First-principles data

Q: What does r2SCAN+rVV10 give for I41/amd Mo2N(001) on P63/mmc MoTe2(0001) (remark: this method failed a lab check: work of separation)?
A: The work of separation is 1.33 J/m^2.

Task: estimate the r2SCAN+rVV10 result for cubic cadmium telluride (111)A grown on orthorhombic dicalcium germanide (001), fit 3.
Answer: work of separation 1.41 J/m^2, minimum atom–atom distance between film and substrate 2.66 Å and interface dipole barrier 1.61 eV

Task: estimate the r2SCAN+rVV10 result for α-Ti3AlC2(0001) grown on orthorhombic germanium selenide (100) (remark: this method failed a lab check: work of separation).
Answer: work of separation 3.10 J/m^2

Task: estimate the r2SCAN+rVV10 result for fcc aluminum(111) grown on tetragonal yttrium phosphate (110) (remark: this method failed a lab check: work of separation).
Answer: work of separation 0.532 J/m^2

Q: What does r2SCAN+rVV10 give for cubic tantalum carbide (100) grown on rhombohedral alumina(01-12) (remark: this method failed a lab check: work of separation)?
A: The work of separation is 0.960 J/m^2.

Q: What does r2SCAN+rVV10 give for monoclinic lanthanum tantalate (001) grown on M'-GdTaO4(001)?
A: The work of separation is 1.28 J/m^2, the minimum atom–atom distance between film and substrate is 2.09 Å and the interface dipole barrier is -1.07 eV.

Q: What does r2SCAN+rVV10 give for tantalum(110)/alumina(0001) (corundum type) (remark: this method failed a lab check: a work of adhesion's change between two substrates)?
A: The work of separation is 1.73 J/m^2, the work of adhesion Wad (at most 2γ_metal) is 1.73 J/m^2 and the Young contact angle θY is 113 deg.

Q: What does r2SCAN+rVV10 give for orthorhombic Ca3AsN(100) grown on cubic Ca3BiN(110)?
A: The work of separation is 2.08 J/m^2, the minimum atom–atom distance between film and substrate is 2.41 Å and the interface dipole barrier is -0.190 eV.